Calculated properties

| Compound | Symmetry | System | Method | Result |
|---|---|---|---|---|
| CrAu3 | Pm-3m | - | r²SCAN | lowest optical phonon at the zone centre (negative if imaginary) 80.24 cm⁻¹ |
| AlNiMnW | F$\bar{4}$3m, no. 216 | - | MACE-MPA-0 (machine-learned potential) | lowest optical phonon at the zone centre (negative if imaginary) 105.8 cm⁻¹ |
| Hf$_2$CSb | P6$_3$/mmc, no. 194 | - | GGA-PBEsol | lowest optical phonon at the zone centre (negative if imaginary) 59.00 cm⁻¹ |
| BaCuO4 | P-1 | - | GGA-PBEsol | lowest optical phonon at the zone centre (negative if imaginary) 79.32 cm⁻¹ |
| Zn$_5$S$_4$Se | I$\bar{4}$, no. 82 | - | PET-OMAD-S (machine-learned potential) | lowest optical phonon at the zone centre (negative if imaginary) 86.16 cm⁻¹; mean lattice thermal conductivity at 300 K 21.64 W/(m K); lattice thermal conductivity across the c axis at 300 K 22.00 W/(m K); lattice thermal conductivity along the c axis at 300 K 20.92 W/(m K); mean lattice thermal conductivity at 300 K with a single isotope of each element 23.41 W/(m K) |
| Ca₂RhAgGa | Imm2, orthorhombic | cell parameters taken from Ca₂RhCuGa | MACE-MPA-0 (machine-learned potential) | lowest optical phonon at the zone centre (negative if imaginary) 69.49 cm⁻¹ |
| AlCo$_3$W$_2$ | Cmmm, no. 65 | - | PET-OMat-S (machine-learned potential) | lowest optical phonon at the zone centre (negative if imaginary) 39.94 cm⁻¹ |
| GaCuI$_4$ | I$\bar{4}$, no. 82 | at a pressure of 2 GPa | r²SCAN | lowest optical phonon at the zone centre (negative if imaginary) 50.44 cm⁻¹ |